Computed values

r2SCAN gives neutral Mg on the Se site (next to 1 Mg and 3 Zn) in monoclinic Mg3 S4 Se2 Zn3 (Cm, #8) (vs. pure elements, 36 atoms/cell) a ΔE_f of 4.6 eV.
r2SCAN predicts that a neutral Pd monovacancy (site 1 of 3) in tetragonal As3 Ca2 Cu1 Pd4 (P-4m2, #115) (vs. pure elements, 30 atoms/cell) has a ΔE_f of 1.0 eV.
r2SCAN+rVV10 predicts that a neutral C monovacancy (next to 3 Nb and 1 Si) in orthorhombic C2 Nb1 Si1 (Pmn2₁, #31) (vs. pure elements, 32 atoms/cell) (remark: doubtful: it includes the strain energy of another functional's geometry) has a ΔE_f of 1.2 eV.
r2SCAN predicts that a neutral N monovacancy (next to 2 Ti and 4 Zr) in monoclinic N2 Ti1 Zr2 (C2/m, #12) (vs. pure elements, 30 atoms/cell) has a ΔE_f of 4.3 eV.
rSCAN predicts that a neutral Ni vacancy in SrNi2Al9 (P6/mmm) (24-atom cell, from the pure elements) (remark: doubtful: it includes the strain energy of another functional's geometry) has a ΔE_f of 2.1 eV.
MACE-MPA-0 (machine-learned potential) predicts that neutral interstitial Si in tetragonal Ir1 Mg2 Si2 (P4/mbm, #127) (vs. pure elements, 40 atoms/cell) has a ΔE_f of 0.2 eV.
r2SCAN predicts that a neutral Mg vacancy in MgGeP2 (P-4m2) (32-atom cell, from the pure elements) has a ΔE_f of 3.5 eV.
r2SCAN gives neutral Ni on the In site in cubic In1 Li1 Ni1 Zr1 (F-43m, #216) (vs. pure elements, 32 atoms/cell) a ΔE_f of 2.7 eV.
PBEsol predicts that neutral Y on the Ag site (6-fold site) in cubic Ag5 Y1 (F-43m, #216) (supercell of 24 atoms, under silver-rich conditions) has a ΔE_f of 1.5 eV.
r2SCAN+D4 predicts that a neutral O interstitial in Fr2Se3 (Cc) (30-atom cell, Se-rich) (remark: doubtful: it includes the strain energy of another functional's geometry) has a ΔE_f of -1.3 eV.
PET-OMAD-S (machine-learned potential) predicts that a neutral Ge monovacancy (site 3 of 4) in monoclinic Ge4 Si7 Sn5 (Pm, #6) (vs. pure elements, 32 atoms/cell) has a ΔE_f of 0.5 eV.
SevenNet-0 (machine-learned potential) predicts that a neutral In monovacancy (site 2 of 2) in tetragonal Au12 Cu1 In3 (P4/mmm, #123) (vs. pure elements, 32 atoms/cell) has a ΔE_f of 0.6 eV.
PBEsol predicts that neutral Te on the Zn site (next to 2 Se and 2 Te) in orthorhombic S1 Se1 Te2 Zn4 (Pmm2, #25) (vs. pure elements, 32 atoms/cell) has a ΔE_f of 3.2 eV.
TM predicts that a neutral Fe monovacancy in beta-lithium iron phosphate (vs. pure elements, 28 atoms/cell) (remark: doubtful: it includes the strain energy of another functional's geometry) has a ΔE_f of 4.1 eV.
r2SCAN predicts that a neutral Zr vacancy in Zr4TaN4 (I4/m) (36-atom cell, from the pure elements) has a ΔE_f of 3.7 eV.
r2SCAN predicts that a neutral Eu monovacancy in europium stannate pyrochlore (vs. pure elements, 44 atoms/cell) has a ΔE_f of 12.5 eV.
r2SCAN predicts that a neutral Ba vacancy (next to 8 Ba) in Ba5Ca (P4/mmm) (24-atom cell, Ca-rich) has a ΔE_f of 1.2 eV.
r2SCAN predicts that a neutral In monovacancy in trigonal Ag1 In3 Ir1 Pd1 Y3 (P3, #143) (vs. pure elements, 27 atoms/cell) has a ΔE_f of 1.3 eV.
PBEsol predicts that a neutral Ga vacancy (8-fold site) in Ca2Pt4AgGa3 (P-4m2) (30-atom cell, from the pure elements) has a ΔE_f of 1.8 eV.
r2SCAN+rVV10 gives a neutral Ni monovacancy in tetragonal Al1 Ni1 Ti2 (P4/mmm, #123) (vs. pure elements, 32 atoms/cell) a ΔE_f of 1.8 eV.
PBEsol gives a neutral Ga vacancy in Ga2Al5BAs8 (Fmm2) (32-atom cell, from the pure elements) (remark: doubtful) a ΔE_f of 3.2 eV.
HSE06+D3(BJ) predicts that neutral interstitial Nb in monoclinic Br3 Nb1 Se1 (P2/c, #13) (vs. pure elements, 40 atoms/cell) (remark: doubtful: it includes the strain energy of another functional's geometry) has a ΔE_f of 0.3 eV.
PBEsol gives a neutral Lu monovacancy in trigonal Al1 Au1 Lu1 (P31m, #157) (vs. pure elements, 27 atoms/cell) a ΔE_f of 3.3 eV.
LDA gives neutral Zr on the Al site in L12 zirconium trialuminide (supercell of 32 atoms, under aluminum-rich conditions) (remark: doubtful: it includes the strain energy of another functional's geometry) a ΔE_f of 2.2 eV.
PET-OMat-S+D3(BJ) (machine-learned potential) gives neutral interstitial As in trigonal arsenic (P-3m1, #164) (vs. pure elements, 36 atoms/cell) (remark: doubtful: it relaxed to a cell whose proportions differ from the given one's by over 8%) a ΔE_f of 1.8 eV.
rev-vdW-DF2 gives neutral Pd on the Ga site (4-fold site) in orthorhombic Au1 Ga2 Pd1 Sr1 (Cmme, #67) (vs. pure elements, 30 atoms/cell) (remark: doubtful: it includes the strain energy of another functional's geometry) a ΔE_f of 0.2 eV.
r2SCAN+rVV10 predicts that a neutral La monovacancy in tetragonal La1 N1 Ni1 Si1 (P4/nmm, #129) (vs. pure elements, 32 atoms/cell) (remark: doubtful) has a ΔE_f of 5.1 eV.
vdW-DF2 predicts that a neutral N monovacancy (next to 2 Al) in monoclinic Al3 In2 N5 (C2, #5) (vs. pure elements, 30 atoms/cell) (remark: doubtful: it includes the strain energy of another functional's geometry) has a ΔE_f of 3.3 eV.
r2SCAN gives a neutral O monovacancy in orthorhombic Cd2 O1 S1 (Cmc2₁, #36) (vs. pure elements, 32 atoms/cell) a ΔE_f of 2.8 eV.
r2SCAN gives neutral interstitial Rb in trigonal Cs1 F6 Hg1 Rb1 (P3m1, #156) (vs. pure elements, 27 atoms/cell) a ΔE_f of -3.6 eV.
vdW-DF3-opt1 gives a neutral Bi monovacancy (site 1 of 2) in hexagonal Bi1 In1 Ni2 (P-6m2, #187) (vs. pure elements, 36 atoms/cell) (remark: doubtful: it includes the strain energy of another functional's geometry) a ΔE_f of 2.0 eV.
LDA predicts that a neutral S vacancy (site 7 of 7) in Nb2Mo2S7Se (P3m1) (36-atom cell, from the pure elements) (remark: doubtful: it includes the strain energy of another functional's geometry) has a ΔE_f of 3.1 eV.